Computed values

crystal & symmetry & theory & BeSe–BeTe mixing energy (F-43m endmembers as reference) [meV per atom] \\
\hline
Be2SeTe & Cm, no. 8 & GFN1-xTB (tight binding) & 36.06 \\